{"formula": "AcLaLi₄K₂As₄", "sg": "No. 12", "xc": "TASK", "computed electronic band gap [eV]": 2.0}